First-principles data

Task: estimate the r²SCAN result for Sr2RhPtZn (Imm2).
Answer: 400–700 nm absorption cross section per volume of a sphere in water in the small-particle limit 20 μm²/μm³ and 700–1350 nm absorption cross section per volume of a sphere in water in the small-particle limit 7.5 μm²/μm³

Q: What does r2SCAN+U+rVV10 give for MgFeBr4 (C2/m)?
A: The in-plane electron effective mass is 1.4 m_e, the density of states effective mass for electrons is 2.3 m_e, the 300 K effective density of conduction-band states N_C is 8.8e+19 cm^-3, the E(next same-spin CB) − E(lowest CB) is 0.83 eV, the energy separation to the opposite-spin conduction band minimum is 1.77 eV and the effective mass of a hole (m*_h) is 4.2 m_e.

Task: estimate the r2SCAN+U+rVV10 result for PbFe2Cl6 (C2/c).
Answer: shortest Fe–Cl bond length 2.26 Å and shortest Pb–Cl bond length 2.88 Å

Q: What does r²SCAN give for Cr3N2 (I4/mmm)?
A: The resistivity × MFP, worst axis is 141 ×10⁻¹⁶ Ω m² and the transport spin polarisation is -49 %.